Task: estimate the r²SCAN result for a Se_{Te} center (next to 3 Ca, 1 La and 2 Y) in Ca4LaY3Te8 in No. 166 (sublattice concentration 1/16).
Answer: substitutional energy -0.70 eV

Task: estimate the r²SCAN+D3(BJ) result for a S_{O} center in Cs2Rb2OBr2 in No. 139 (sublattice concentration 1/5) (remark: doubtful: it includes the strain energy of another functional's geometry).
Answer: substitutional energy 0.84 eV

Q: What does PBEsol give for an As_{Si} center (site 2 of 2) in Ti4Pt4GeSi3 in No. 121 (sublattice concentration 1/6)?
A: The substitutional energy is 1.05 eV.

Q: What does r²SCAN give for an O_{C} center in HfTaCN in No. 156 (sublattice concentration 1/9)?
A: The substitutional energy is -2.44 eV.

Task: estimate the optB88-vdW result for a P_{Si} center (site 2 of 4) in Sn2Si2Ge3 in No. 8 (sublattice concentration 1/12) (remark: doubtful: it includes the strain energy of another functional's geometry).
Answer: substitutional energy 0.04 eV

Task: estimate the PET-OMat-S (machine-learned potential) result for a Hf_{Nb} center in SrNbIr in No. 129 (sublattice concentration 1/8).
Answer: substitutional energy -0.75 eV

Task: estimate the HSE06 result for a Sr_{Ba} center in Ba2ZnAl7 in No. 115 (sublattice concentration 1/8) (remark: doubtful: it includes the strain energy of another functional's geometry).
Answer: substitutional energy 0.12 eV

Task: estimate the PET-OMAD-S (machine-learned potential) result for a Sn_{In} center (site 2 of 2) in In2GaAs3 in No. 146 (sublattice concentration 1/8).
Answer: substitutional energy 0.49 eV

Q: What does r²SCAN+rVV10 give for a Pb_{In} center (next to 3 As and 1 Sb) in In2Al6AsSb7 in No. 156 (sublattice concentration 1/6)?
A: The substitutional energy is 1.19 eV.

Q: What does r²SCAN give for As substituting for Ge (next to 4 Pt) in Ti4Pt3NiGe4 in Amm2 (1 in 8)?
A: The substitutional energy is 0.54 eV.

Task: estimate the PBEsol result for an Au_{Ta} center in fergusonite lutetium orthotantalate in No. 15 (sublattice concentration 1/4).
Answer: substitutional energy 11.76 eV

Task: estimate the PET-MAD-S 1.6 (machine-learned potential) result for Sn substituting for Sb (site 1 of 2) in Al5As3Sb2 in Cm (1 in 6).
Answer: substitutional energy 1.50 eV

Task: estimate the PBEsol result for a Cl_{S} center (site 2 of 8) in Ag2CdZn3Ga2S8 in No. 1 (sublattice concentration 1/16).
Answer: substitutional energy 1.20 eV

Task: estimate the PBEsol result for a Zr_{Hf} center in HfTiSi2O8 in No. 6 (sublattice concentration 1/4) (remark: doubtful).
Answer: substitutional energy 0.28 eV

Task: estimate the HSE06 result for a Bi_{Si} center (site 3 of 3) in Ca2PtPd3Si4 in No. 21 (sublattice concentration 1/12).
Answer: substitutional energy 0.78 eV

Q: What does r²SCAN give for a La_{Y} center (5-fold site) in Y5Co2Si in No. 69 (sublattice concentration 1/20) (remark: doubtful: it includes the strain energy of another functional's geometry)?
A: The substitutional energy is 0.17 eV.

Q: What does LDA give for an In_{Fe} center in FeSi (iron monosilicide) in No. 221 (sublattice concentration 1/16) (remark: doubtful: it includes the strain energy of another functional's geometry)?
A: The substitutional energy is 6.59 eV.

Q: What does rev-vdW-DF2 give for a W_{Mo} center in TaMoSi2C4 in No. 156 (sublattice concentration 1/4) (remark: doubtful: it includes the strain energy of another functional's geometry)?
A: The substitutional energy is 0.02 eV.

Q: What does rev-vdW-DF2 give for a Ru_{Si} center in Si (elemental silicon) in No. 206 (sublattice concentration 1/64) (remark: doubtful: it includes the strain energy of another functional's geometry)?
A: The substitutional energy is 0.41 eV.

Q: What does PBEsol give for a Sn_{Al} center (site 1 of 3) in Y2IrPt3Al4 in No. 115 (sublattice concentration 1/16)?
A: The substitutional energy is 0.74 eV.

Task: estimate the HSE06 result for a Ba_{K} center (site 2 of 2) in K2SrSnCl6 in No. 146 (sublattice concentration 1/6) (remark: doubtful: it includes the strain energy of another functional's geometry).
Answer: substitutional energy -0.76 eV

Q: What does r²SCAN give for a Bi_{Si} center in CaSiN2 (calcium silicon nitride) in No. 122 (sublattice concentration 1/16)?
A: The substitutional energy is 7.43 eV.

Task: estimate the LDA result for a Sn_{Sb} center (site 2 of 2) in ordered GaP0.5Sb0.5 in No. 156 (sublattice concentration 1/8) (remark: doubtful).
Answer: substitutional energy 0.45 eV

Task: estimate the BEEF-vdW result for a La_{Sr} center in SrY3Zn4 in No. 123 (sublattice concentration 1/4) (remark: doubtful: it includes the strain energy of another functional's geometry).
Answer: substitutional energy -0.42 eV